optB86b-vdW run on tetragonal K2PbI2F2 (space group I4/mmm, #139) finished: theoretical band gap = 3.02 eV